At the M06 level, trigonal ZrSb2O6F2 in #164 shows a calculated energy gap of 4.9 eV. According to r²SCAN, orthorhombic BiCu2In in #59 has a wavenumber of the lowest-lying optical phonon at the Brillouin zone centre (negative if imaginary) of 39.16 1/cm.